First-principles data

[r²SCAN] Cr3GeC2 (space group P63/mmc): electron occupation of the 3d subshell per chromium atom = 5.0, mean energy of the filled chromium 3d states measured from the Fermi level = -2.74 eV, electron occupation of the 4s subshell per germanium atom = 1.5, mean energy of the filled germanium 4s states measured from the Fermi level = -8.93 eV, electron occupation of the 4p subshell per germanium atom = 2.8, mean energy of the filled germanium 4p states measured from the Fermi level = -3.79 eV
[r²SCAN shifted to the HSE06 gap] K₂ThRe₂N₆ (space group C2/m, #12): computed absorption threshold measured from the band-gap energy = 0.57 eV, photon energy at which the direct absorption coefficient reaches 10 μm⁻¹ = 3.28 eV, direct-transition absorption coefficient α(589 nm) = 0.00 per μm, photovoltaic efficiency limit of a 0.5 μm film from direct optical transitions = 6.4 %
[r²SCAN+rVV10] Rb₃InNp₃S₈ (space group R-3m, #166): mean Bader effective charge Q_B of Rb = 0.82 e, mean Bader effective charge Q_B of In = 1.43 e, mean Bader effective charge Q_B of Np = 1.96 e, mean Bader effective charge Q_B of S = -1.22 e
[r²SCAN] Ag2F5 (space group C2/c): formation energy from the elements = -1.20 eV atom⁻¹
[r²SCAN] Ta3V2W3 (space group Immm): Ta 5d projected DOS at the Fermi level (states/eV per Ta atom) = 0.47, V 3d projected DOS at the Fermi level (states/eV per V atom) = 1.16, W 5d projected DOS at the Fermi level (states/eV per W atom) = 0.52
[r²SCAN+rVV10 shifted to the HSE06 gap] AgSbS (space group Pnma): computed absorption threshold measured from the band-gap energy = 0.32 eV, photon energy at which the direct absorption coefficient reaches 10 μm⁻¹ = 1.71 eV, direct-transition absorption coefficient α(589 nm) = 17 per μm, photovoltaic efficiency limit of a 0.5 μm film from direct optical transitions = 20.5 %
[r²SCAN+rVV10] Y₅SnS₅ (space group C2/m, #12): bare plasma frequency ω_pl = 2.77 eV, square root of the mean-square Fermi velocity = 6.09 ×10⁵ m/s, product of resistivity and mean free path = 39.7 ×10⁻¹⁶ Ω m², minimum plasma energy ħω_p = 2.50 eV, maximum plasma frequency = 3.17 eV, resistivity–mean free path product along the best axis = 31.3 ×10⁻¹⁶ Ω m²
[HSE] (NH4)2BeF4 (space group Pnma): computed band gap = 9.07 eV
[r²SCAN] TbPd2Ge (space group Pnma): unscreened free-electron (Drude) plasma energy = 2.34 eV, smallest principal Drude plasma energy ħω_p = 1.89 eV, lowest volume plasmon energy E_p = 13.28 eV, fraction of incident sunlight absorbed by an opaque specimen = 46 %, visible transmittance T_vis at a film thickness of 10 nm = 23 %, spectral width of the indefinite-permittivity range = 0.00 eV
[r²SCAN+rVV10] C4H10N8NiS2 (space group C2/c): B/G ratio = 2.15, P-wave velocity V_P = 4.51 km s⁻¹, shear wave velocity = 2.41 km s⁻¹, mean sound velocity v_m = 2.69 km s⁻¹, T_D = 379 K, minimum lattice thermal conductivity = 1.2 W/m-K
[r²SCAN] BaSnGe (space group P3m1, #156): EFG V_zz (Ba) = 2.45 ×10²¹ V/m², barium electric field gradient (EFG) asymmetry parameter = 0.00, size of the Ba NMR quadrupolar coupling C_Q = 14.0 MHz, highest pure quadrupole resonance frequency of barium = 6.98 MHz, EFG V_zz (Sn) = -12.7 ×10²¹ V/m², tin electric field gradient (EFG) asymmetry parameter = 0.00
[r²SCAN+U] Mn₃FeNb₈O₂₄ (space group P2, #3): calculated density = 5.30 g cm⁻³
[r²SCAN+rVV10] K₂CdSb₂ (space group C2/m, #12): Cd 4d projected DOS at the Fermi level (states/eV per Cd atom) = 0.002, Sb 5s projected DOS at the Fermi level (states/eV per Sb atom) = 0.008, Sb 5p projected DOS at the Fermi level (states/eV per Sb atom) = 0.099
[r²SCAN] ZrNbCu₂Ge₄ (space group P4mm, #99): Bader volume averaged over Zr sites = 14.1 Å^3, Bader volume averaged over Nb sites = 14.8 Å^3, Bader volume averaged over Cu sites = 12.5 Å^3, Bader volume averaged over Ge sites = 18.1 Å^3
[r²SCAN] LiAc₂PdO₆ (space group P2₁/c, #14): Pd 4d projected DOS at the Fermi level (states/eV per Pd atom) = 1.70, Ac 6d projected DOS at the Fermi level (states/eV per Ac atom) = 0.11, Ac 5f projected DOS at the Fermi level (states/eV per Ac atom) = 0.060, O 2p projected DOS at the Fermi level (states/eV per O atom) = 0.69
[r²SCAN] La₃Ge₄ (space group Immm, #71): first-neighbor distance r(Ge–Ge) = 2.50 Å, NN La–Ge separation = 3.15 Å
[r²SCAN] TaV₄Ru₅ (space group P4/mmm, #123): CIELAB lightness L* = 82, a* value = 0.00, CIE 1976 b* coordinate = -3, CIELAB chroma C* = 3
[r²SCAN] Ti₂PdPt (space group P4/mmm, #123): size of the Pd NMR quadrupolar coupling C_Q = 10.1 MHz, highest pure quadrupole resonance frequency of palladium = 3.02 MHz
[r²SCAN] NbNiRh (space group Amm2, #38): CIELAB lightness L* = 80, a* value = 2, CIE 1976 b* coordinate = -1, CIELAB chroma C* = 2
[r²SCAN+U] Na₂CeCrF₈ (space group P-1, #2): electron DOS mass m_de = 4.3 m₀, effective density of states at the conduction band edge at room temperature = 2.2e+20 cm^-3, energy separation to the next conduction band of the same spin = 0.31 eV, energy of the opposite-spin conduction band minimum above the CBM = 0.90 eV, hole DOS mass m_dh = 33 m₀, effective density of states at the valence band edge at room temperature = 4.8e+21 cm^-3
[r²SCAN] LiYPb₂ (space group P4/mmm, #123): V/N = 25.5 Å^3/atom
[r²SCAN] Ti8ON7 (space group Fm-3m): CIELAB lightness L* = 88, a* value = -2, CIE 1976 b* coordinate = 20, CIELAB chroma C* = 20
[r²SCAN] Ba₅Ga₃ (space group I4/mcm, #140): calculated density = 4.58 g cm⁻³
[r²SCAN] Ba₃YTi₂O₉ (space group P-3m1, #164) (remark: metallic, and in good metals electrons carry most of the heat): B/G ratio = 1.83, P-wave velocity V_P = 6.35 km s⁻¹, shear wave velocity = 3.57 km s⁻¹, mean sound velocity v_m = 3.97 km s⁻¹, T_D = 489 K, minimum lattice thermal conductivity = 1.3 W/m-K